DFT results

iron diselenide (010)/RuGa2 (111) stack
functional: r2SCAN+rVV10
work of separation W_sep: 1.68 J m-2
shortest nearest-neighbor distance across the interface: 2.31 Å
interfacial dipole energy: 0.309 eV